First-principles data

| formula | case | method | remark | log10 of the reaction probability per collision from the gas (300 °C, if the layer doesn't block it) |
|---|---|---|---|---|
| Si2H6* → SiH3SiH2* + H* on Mo(110) already carrying 3.6 × 10¹⁴ Br adatoms/cm² | A = 1.12 nm² | harmonic transition-state theory on RPBE//rev-vdW-DF2 | may be too fast, as any rise to the separated fragments isn't counted; a reactant or product has no intact minimum; further bonds break past the saddle | 0.0 |